crystal & case & theory & negative of the adsorption enthalpy [kJ/mol] & migration barrier through the crystal [RT] \\
\hline
CHA-type SiO2 at 270 K and 2 bar & Xe alone & VASP (PBE-D3) & 28.8 & 21.2 \\